amorphous HfO<sub>2</sub> bearing 6.7 OH groups per square nanometer, surface Hf atom (bonded to 6 O, and to O of the adsorbate; 3.0 Å below the adsorbate-free surface's top heavy atom) beside intact adsorbed H2O2, coverage 0.84 per nm² by HSE06 ΔSCF on r²SCAN+rVV10 geometries (remark: its lab check passed, but had no case like this; one small patch, and a learned potential made the glass; its calibration, in a metal, may not carry over; less sure for a transition metal in a compound) -> core-level Hf 4f7/2 binding energy (from the vacuum level of the adsorbate-free surface, calibrated to one measured line) 20.90 eV